We ran HSE on Br4 Cl2 Cs1 Li1 Sn1 (C2) and found that its theoretical band gap is 3.38 eV.

When Sn2Si2CGe3 (Pmm2) is calculated with GGA-PBEsol, the theoretical band gap is 0.00 eV.